DFT results

- amorphous SiO2 with 4.1 OH per nm², reaction C4H12NSi* + NH3 → C4H14N2Si + H* at a full inhibitor layer of bis(dimethylamino)dimethylsilane (bound by SiMe2(NMe2)2 + H* → SiC4H12N* + C2H7N; 2.1 per nm²), 1.45 nm² cell, gas at 10 Pa: transition-state theory on rev-vdW-DF2//r2SCAN+rVV10 (remark: r2SCAN+rVV10 missed its lab check on layers' densities and losses; one patch of a glass that a learned potential made; the loss may only thin the layer; the slab has a lower form) log10 of the net rate per site in s⁻¹, ignoring competing reactions (150 °C) -9.7, log10 of the net rate per site in s⁻¹, ignoring competing reactions (250 °C) -7.9, log10 of the net rate per site in s⁻¹, ignoring competing reactions (350 °C) -6.6, log10 of the net rate per site in s⁻¹, ignoring competing reactions (450 °C) -5.6
- reaction CH2CCHCCH* + O* → CHCCHCCH* + OH* on the Mo(321) surface: harmonic transition-state theory on rev-vdW-DF2 (remark: this method missed its lab check on barriers) log10 of the forward rate constant in s⁻¹ (200 °C, per site at unit coverages) 2.8, log10 of the forward rate constant in s⁻¹ (300 °C, per site at unit coverages) 4.5, log10 of the forward rate constant in s⁻¹ (400 °C, per site at unit coverages) 5.7, log10 of the backward rate constant in s⁻¹ (300 °C, per site at unit coverages) 6.9
- single Mo atom adsorbed on a pseudomorphic Ag bilayer on Ru(0001): PBEsol (remark: the same calculation in r2SCAN+rVV10 missed its lab check on metal adatoms; the adatom is metastable, as it's lower once it enters or rearranges the surface; the added element's arrangement is assumed) adsorption energy from the free atom (negative if bound) -2.288 eV
- gaseous WOI, name: iodooxotungsten: ωB97M-V//ωB97X-D3(BJ) (remark: a ground state's spin is unsure) W 6s share of the extra electron's orbital in the relaxed anion 61 %, W 5d share of the extra electron's orbital in the relaxed anion 28 %, O 2p share of the extra electron's orbital in the relaxed anion 4 %, share of the extra electron's orbital in the relaxed anion that lies outside the free atoms' occupied shells 4 %, root-mean-square radius of the extra electron's orbital in the relaxed anion 2.0 Å
- zb-Al0.67Sc0.33N:Ge with Ge on 12.5% of cation sites and compensating cation vacancies on 4.17%, 0 GPa, Al24Sc16Ge6N48 quasirandom supercell, single configuration: PBEsol (remark: the same calculation in HSE06 missed its lab check) theoretical band gap (counting any defect levels) 1.84 eV
- bare, unpassivated (100) TiN, F atom (in C5H2F5O2; bonded to C, and to Ti of the surface) of reacted hexafluoroacetylacetone (enol) (split into C5H2F5O2 (on Ti) and F (on Ti)), surface concentration Γ = 0.86 nm⁻²: PBEsol ΔSCF on r2SCAN+rVV10 geometries (remark: not checked against measurements; other products may be lower) core-level F 1s binding-energy shift (relative to F bonded to C in gaseous Hhfac, 1.35 Å from its heavy neighbour, after adding the adsorbate-free surface's work function) -3.63 eV
- amorphous Si3N4 functionalized with fluorine at 4.3 atoms/nm² and NH at 4.3 groups/nm², reaction F* + RuO4 → RuO4F* (bound by one of its O in the place of that F), lateral cell area: 1.16 nm²: HSE06-D3(BJ)//r2SCAN+rVV10 (remark: not checked against measurements; its edge-sharing tetrahedra may be unusually reactive; one patch of a glass that a learned potential made; the slab has a lower form) reaction energy (from the separated reactants to the adsorbed products) 1.06 eV
- gaseous NbI2, name: niobium diiodide: CCSD(T)//ωB97X-D3(BJ) (remark: not checked against measurements) vertical ionization energy 8.06 eV, adiabatic ionization energy 7.66 eV, adiabatic electron affinity 1.94 eV
- BCl3 on an isolated monolayer of MoS2, undissociated, 0.72 molecules/nm²: r2SCAN+rVV10 shortest nonbonded distance from adsorbate B to surface S 3.30 Å, largest change in B-Cl bond length on adsorption 0.002 Å
- pre-reaction complex of the gas-phase ligand exchange Al(CH3)2Cl + Zn(C2H5)2 → Al(C2H5)(CH3)Cl + Zn(C2H5)(CH3), spin singlet: PBE0-D3(BJ)//ωB97X-D3(BJ) (remark: not checked against measurements) enthalpy at 298 K relative to the separated reactants -65.7 kJ/mol
- GaAs(110), with one OH on each top Ga and one H on each top As, etch step *Ga + *OH + HF(g) + HF(g) → *Ga-F + HF(g) + H2O(g) (HF turning OH into H2O, with a second HF as the proton's relay), 1.35 nm² cell: HSE06-D3(BJ)//r2SCAN+rVV10 (remark: not checked against measurements; the surface is metastable, as it has a lower form) co-adsorption energy of both molecules before reaction (negative if bound) -1.37 eV, reaction energy (from the separated reactants to the separated products) -0.35 eV, reaction energy (from the separated reactants to the adsorbed products, before desorption) -1.42 eV, desorption energy of both gaseous products 1.07 eV
- B20 AlPt [No. 198]: RPBE (remark: not checked against measurements) electron-phonon coupling constant λ 0.208, transport electron-phonon coupling constant λ_tr 0.226, logarithmic average phonon energy ω_log 15.9 meV
- free-standing Hf0.5Zr0.5O2 slab (parent phase: monoclinic P21/c, orientation: (010), cation layers: 6), alternating Hf and Zr planes, 3 H2O adsorbed per 27 Å² cell on each surface: r2SCAN+rVV10 (remark: this method missed its lab check) surface energy (mean of both faces, relative to the crystal and free H2O at 0 K) -0.60 J/m², energy change from the bare film (per H2O taken up, negative if favorable) -1.263 eV
- c-Si (Fd-3m) at a substitutional B doping level of 2.3×10²⁰ cm⁻³ (atomic fraction 0.463%), periodic dopants in charge state q = 0, undoped lattice parameters from r2SCAN, w/o SOC: r2SCAN (remark: not checked against measurements) Fermi level below the valence band edge (undoped host with as many holes in jellium) 0.118 eV
- Cu [No. 225], under uniaxial compression along [111], all other stress components relaxed: r2SCAN transverse strain (perpendicular to the load and to [1-10], at 0.8% compressive strain) 0.2 %, transverse strain (perpendicular to the load and to [1-10], at 2% compressive strain) 0.6 %, transverse strain (perpendicular to the load and to [1-10], at 4% compressive strain) 1.2 %, transverse strain (perpendicular to the load and to [1-10], at 6% compressive strain) 2.0 %, transverse strain (perpendicular to the load and to [1-10], at 8% compressive strain) 3.0 %, transverse strain (perpendicular to the load and to [1-10], at 10% compressive strain) 4.2 %
- SnCl4 adsorbed on bare Ge(100), with buckled dimers (p(2×2)), coverage 0.78 per nm², intact: r2SCAN+rVV10 (remark: partly dissociated, with a bond stretched by over 18%; the gap nearly closes, so it's sensitive to the cell and method; at best metastable, as a reacted form is lower in r2SCAN+rVV10) net Bader charge on the adsorbate -1.14 e, vacuum level shift on adsorption 0.46 eV